DFT results

* Ag2CdSnTe2Se2 (space group Fmm2): HSEsol ΔHf -0.34 eV/atom